First-principles data

Within r2SCAN, an O atom (bonded to 1 Ga and 2 Zn; 3.87 Å from the defect) at interstitial H (charge +1; as a hydroxyl; nearest metals Zn at 2.4 Å, Zn at 2.5 Å, Zn at 2.5 Å, In at 2.7 Å and Ga at 2.9 Å) in a-InGaZnO4 (remark: such values missed their lab check; a learned potential made the glass) is found to have a ¹⁷O quadrupolar coupling constant C_Q of 5.30 MHz and an EFG tensor asymmetry of 0.12.